Simulation summary

* GaPSe<sub>4</sub> (space group P-42c, tetragonal), As replacing Se, 1 in 32: HISS theoretical widest DOS gap near the Fermi level E<sub>F</sub> 1.217 eV, theoretical ε(lowest unoccupied) − ε(highest occupied) 1.207 eV, M<sub>tot</sub> per cell 1 Bohr magnetons, largest local magnetic moment (spin contribution) 0.220 Bohr magnetons
* GaCd<sub>2</sub>NaO<sub>4</sub> (space group I-42m, tetragonal), neutral O monovacancy, 40-atom cell: LDA theoretical widest DOS gap near the Fermi level E<sub>F</sub> 1.308 eV, theoretical ε(lowest unoccupied) − ε(highest occupied) 1.308 eV
* cubic NaO<sub>3</sub>Cl: HSE06 theoretical widest DOS gap near the Fermi level E<sub>F</sub> 7.518 eV, theoretical ε(lowest unoccupied) − ε(highest occupied) 7.518 eV
* Co3C2Se2O10 (space group C2/m): GW (G0W0 from r2SCAN) theoretical widest DOS gap near the Fermi level E<sub>F</sub> 3.071 eV, theoretical ε(lowest unoccupied) − ε(highest occupied) 3.071 eV
* MgNaSb (space group P4/nmm, tetragonal): LDA theoretical widest DOS gap near the Fermi level E<sub>F</sub> 0.980 eV, theoretical ε(lowest unoccupied) − ε(highest occupied) 0.980 eV
* SeS (space group P1, triclinic), Cl replacing Se (site 1 of 3), 1 in 12: HSE06+D3(BJ) (remark: doubtful) theoretical widest DOS gap near the Fermi level E<sub>F</sub> 1.283 eV
* PtAgRbF<sub>6</sub> (space group P312, trigonal), neutral O in an interstitial position, 27-atom cell: AM05 theoretical widest DOS gap near the Fermi level E<sub>F</sub> 1.573 eV, theoretical ε(lowest unoccupied) − ε(highest occupied) 1.573 eV
* Al<sub>3</sub>GaIn<sub>3</sub>P<sub>7</sub> (space group Imm2, orthorhombic): vdW-DF3-opt2 theoretical widest DOS gap near the Fermi level E<sub>F</sub> 1.234 eV, theoretical ε(lowest unoccupied) − ε(highest occupied) 1.234 eV
* Zn<sub>3</sub>BeSe<sub>4</sub> (space group I-42m, tetragonal): r²SCAN theoretical widest DOS gap near the Fermi level E<sub>F</sub> 2.464 eV, theoretical ε(lowest unoccupied) − ε(highest occupied) 2.464 eV
* AlAgSe<sub>2</sub>O<sub>8</sub> (space group C2/m, monoclinic), Ge replacing Al, 1 in 4: r²SCAN theoretical widest DOS gap near the Fermi level E<sub>F</sub> 1.674 eV, theoretical ε(lowest unoccupied) − ε(highest occupied) 0.000 eV
* Ge<sub>6</sub>STe<sub>5</sub> (space group Pm, monoclinic), neutral Te monovacancy (site 4 of 5), 24-atom cell: r²SCAN theoretical widest DOS gap near the Fermi level E<sub>F</sub> 0.451 eV, theoretical ε(lowest unoccupied) − ε(highest occupied) 0.451 eV
* Ga<sub>14</sub>Se<sub>7</sub>Bi<sub>2</sub>Te<sub>12</sub> (space group P1, triclinic), middle pair: PBEsol theoretical widest DOS gap near the Fermi level E<sub>F</sub> 0.686 eV, theoretical ε(lowest unoccupied) − ε(highest occupied) 0.000 eV